Simulation summary

| crystal | system | theory | remark | ¹¹⁵In quadrupolar coupling constant C_Q [MHz] | quadrupole asymmetry parameter η |
|---|---|---|---|---|---|
| amorphous InGaZnO$_{4}$ cooled from the melt at 3 K/ps | In atom (bonded to 6 O at 2.10 to 2.24 Å), pristine, quenched model 4 | r²SCAN | such values missed their lab check, which had only other elements; a learned potential made the glass; the sign means little, as η is near 1 | -132 | 0.90 |